| Crystal | System | Theory | Remark | Energy of the conduction valley at 0.21 of the way from Γ to Z relative to the band edge (undoped host) [eV] | Change on doping in the energy of the conduction valley at 0.21 of the way from Γ to Z relative to the band edge [eV] | Energy of the conduction valley at R relative to the band edge (undoped host) [eV] | Change on doping in the energy of the conduction valley at R relative to the band edge [eV] |
|---|---|---|---|---|---|---|---|
| InAlP2 (P-4m2) with Ge on 3.12% of the P sites (6.8×10²⁰ cm⁻³) | ordered alloy, periodic array of neutral dopants, at the undoped r2SCAN lattice, no spin-orbit coupling | DFT (r2SCAN) | not checked against measurements | 0.134 | 0.003 | 0.267 | 0.001 |
| Si-doped InAlP<sub>2</sub> (P-4m2, 3.12% of In sites substituted, 3.4×10²⁰ cm⁻³) | ordered alloy, periodically repeated neutral dopants, lattice constants fixed at the undoped r2SCAN values, no SOC | TASK on r²SCAN geometries | not checked against measurements | 0.109 | 0.007 | 0.103 | 0.027 |
| P4̅m2 InAlP<sub>2</sub> with O at 3.4×10²⁰ cm⁻³ on 1.56% of P sites | ordered alloy, periodically repeated neutral dopants, lattice constants fixed at the undoped r2SCAN values, no SOC | LAK on r²SCAN geometries | not checked against measurements | 0.137 | -0.018 | 0.323 | 0.028 |